Calculated properties

DFT-PBEsol run on CaSn in Cmcm, (101) surface finished: work function = 3.73 eV
DFT-HSE06 run on Pd2SeI2 in I41/amd finished: theoretical least direct gap = 1.77 eV, theoretical band gap with spin-orbit coupling = 1.54 eV, density = 5.17 g/cm³, energy above competing phases = -5 meV/atom
r²SCAN+U+rVV10 run on Ba3NiO4 in R-3 finished: largest atomic moment = 1.46 μB, magnetisation = 0.00 T, lead of parallel spins over the best other order = -1 meV per magnetic atom
r²SCAN+rVV10, against HSE06's band edges run on BS in R-3m, interstitial H (H(i)) (remark: relaxed again to a c axis 15% shorter than its try's) finished: defect's donor level, below the conduction-band bottom = 1.40 eV, defect's acceptor level, above the valence-band top = 1.64 eV, defect's deepest level, from the nearer band edge = 1.40 eV, formation energy of interstitial H⁺ at the valence-band top = 1.44 eV
DFT-r2SCAN run on Ba2SrTa2O5N2 in I4/mmm finished: volume = 15.1 Å³/atom
DFT-r2SCAN run on Zn2Be2TeSe3 in Pc finished: shear modulus = 38 GPa, Young's modulus = 96 GPa
DFT-HSE06 run on BiNi2GaO6 in R3 finished: formation energy = -1.31 eV/atom
DFT-r2SCAN run on BaReO3 in P63/mmc finished: formation energy = -2.31 eV/atom
DFT-HSE06 run on Na3Li8CuAl12O24 in P1 finished: theoretical least direct gap = 3.64 eV, density = 2.89 g/cm³, energy above competing phases = 22 meV/atom
r²SCAN+rVV10 run on NaAlSnP2 (11-20) in R3m finished: surface energy = 0.91 J/m2
the study of adsorption in HSE06+D4 (starting from r²SCAN+rVV10's structures) run on ordered In0.5Ga0.5N (100) in Pna21, slab: large finished: adsorption energy of H by HSE06+D4 = -1.44 eV
DFT-r2SCAN run on Mg15Te4Se11 (10-1) in P21 finished: ionization energy = 6.18 eV
DFT-r2SCAN run on CoIr2 (0001) in P-3m1, slab: large finished: adsorption energy of H2O by r2SCAN = -0.29 eV
r²SCAN+U run on Na2Ni7O14 in P-1 finished: bulk modulus = 70 GPa
r²SCAN+rVV10 run on chalcopyrite CdSnP2 in I-42d finished: binding energy of a hydrogen-like donor = 5.8 meV, orbital radius of a hydrogen-like donor = 93.4 Å, static permittivity that screens a point charge = 13.2
DFT-r2SCAN run on GdAuO3 in Pbcm, (101) surface finished: surface energy = 1.07 J/m2
G0W0 with the Bethe-Salpeter equation (from r²SCAN) run on Rb2Si4O9 in P63/m finished: energy of the lowest direct exciton by G0W0 and the Bethe-Salpeter equation = 7.85 eV, theoretical binding energy of the exciton that the optical gap counts = 0.81 eV
DFT-r2SCAN run on Si8O17 in Pmm2 finished: net magnetic moment = 0.00 μB/atom
a calculation of effective masses (r²SCAN on HSE06's structure, without spin-orbit coupling) run on lead-tin yellow type I (Pb2SnO4) in P42/mbc finished: density-of-states mass of the electrons = 0.34 mₑ, density-of-states mass of the holes = 4.32 mₑ, mean hole mass = 2.17 mₑ, electrons' least distance to the next band, among the states near their edge = 0.19 eV, electron mass in the lightest direction = 0.35 mₑ, electron mass in the heaviest direction = 0.36 mₑ
DFT-HSE06 run on ZnGeMoO6 in Pbcn finished: theoretical least direct gap = 3.53 eV, theoretical band gap with spin-orbit coupling = 3.37 eV, density = 5.92 g/cm³, energy above competing phases = 125 meV/atom
DFT-r2SCAN run on Sr2Sb2O7 (111) in Fd-3m finished: surface energy = 1.54 J/m2
PBEsol against the same mixture relaxed again run on Cs11Sb3O13 in P1, compare: mixture finished: energy in PBEsol above the mixture of its competing phases = 33 meV per atom
DFT-r2SCAN run on Sc7Si6S in Pmmn finished: shear modulus = 73 GPa, Young's modulus = 178 GPa
DFT-HSE06 run on ordered CdTe0.25S0.75 in R3m finished: theoretical least direct gap = 0.67 eV, theoretical band gap with spin-orbit coupling = 0.36 eV